DFT results

an In vacancy near the interface of HfO2 on In-terminated InAs(001), 3.5 Å into the InAs from interface 2, the lower cation-terminated (001) face of InAs against HfO2, at a site bonded to 4 As; HSE06 (remark: one site in one model; the defect moves or rebonds away from this site; not converged with the cell's size; this method missed its lab check); U_eff (q = 0) -0.86 eV
diffusion of the Ir vacancy along the Σ3 (112)[1-10] symmetric tilt grain boundary in CsCl-type IrAl; PBEsol (remark: not checked against measurements); segregation energy referenced to the identical defect in bulk IrAl (negative values favor segregation) 0.36 eV
amorphous HfO2 and amorphous SiO2 between TiN(001) electrodes with 1.7 more O per nm², Ti atom (bonded to 5 N at 1.99 to 2.16 Å and 1 F at 2.25 Å; bonded to the added F; in the electrode's outer plane against the amorphous HfO2) at F on O's site (2.1 Å into the amorphous HfO2 from the electrode's outer plane) in a stack; LAK ΔSCF on r²SCAN geometries (remark: atoms' shifts narrowly missed their lab check; one small model of the interface; the stack has a lower, rebuilt form); change in the same atom's Ti 2p binding energy on introducing the defect -0.29 eV
TiSi2 (Fddd), free-standing 1.24 nm thick (111) film, with a the shortest axis and c the longest, 20 atomic layers, both faces Si-terminated and cut 0.28 Å above the next Si layer, with 4.4 Cl atoms/nm² adsorbed in an ordered layer on the top face; r2SCAN; z(Cl) − z(highest film atom) 2.00 Å; smallest Cl adatom–Si nearest-neighbour separation 2.07 Å